{"formula": "TaCrN", "sg": "P31m", "xc": "DFT-PBEsol", "remark": "without LO-TO splitting", "highest Γ-point phonon frequency [cm^-1]": 672}
{"formula": "Cs2K2HgSb2", "sg": "R-3m", "xc": "PET-OMAD-S (machine-learned potential)", "remark": "without LO-TO splitting", "highest Γ-point phonon frequency [cm^-1]": 188}
{"formula": "Ti3Cu4Ge2", "sg": "P-62m", "xc": "DFT-PBEsol", "remark": "without LO-TO splitting", "highest Γ-point phonon frequency [cm^-1]": 298}
{"formula": "Hf2SiAsTe2", "sg": "P-4m2", "xc": "DFT (LDA)", "remark": "without LO-TO splitting", "highest Γ-point phonon frequency [cm^-1]": 337}